Calculated properties

Q: What does r2SCAN-D4/SMD//B3LYP-D4 give for the aqueous reaction SiF3-NHSi(NH2)3 + OH⁻ (Si–N scission, SiN_x cluster model) (3 further explicit waters, etchant at 1 mol/L, associative path) (remark: this method missed its lab check; ωB97M-V's Si-N barriers are far below those from measured etch rates)?
A: The maximum Gibbs energy rise from the reactants or any minimum to a later transition state at 25 °C is 49.0 kJ/mol and the log10 of the pseudo-first-order Eyring rate constant per bond in s⁻¹ at 25 °C and 1 mol/L etchant is 4.2.

Task: estimate the ωB97M-V/SMD//B3LYP-D4 result for NH4⁺-assisted cleavage by F⁻ of the Si–N bond in a Si(CH3)2(NH2)-NHSiH3 cluster representing SiCN in water (3 further explicit waters, etchant at 1 mol/L, its parts already together, associative path) (remark: this method missed its lab check; ωB97M-V's Si-N barriers are far below those from measured etch rates).
Answer: maximum Gibbs energy rise from the reactants or any minimum to a later transition state at 25 °C 66.5 kJ/mol and log10 of the Eyring rate constant per bond (s⁻¹) at 25 °C and 1 M preassociated etchant 1.2